| Formula | Space group | System | Method | Static permittivity entered in the AMSET transport calculation | Effective polar optical phonon energy [meV] |
|---|---|---|---|---|---|
| GaAlO3 | R-3 | temperature: 300, bands: hse06, carriers: electrons, doping: 19 | phonons at Γ and the response to a field (r2SCAN) | 11.9 | 86 |